DFT results

Compound & Space group & Method & Remark & Energy of mixing from Al4Ni3Ag and Rh4Ni3Ag in the P-4m2 structure [meV/atom] \\
\hline
Ag2Ni6RhAl7 & I-42m, No. 121 & DFT (r2SCAN) & doubtful: it includes the strain energy of another functional's geometry & -148.4 \\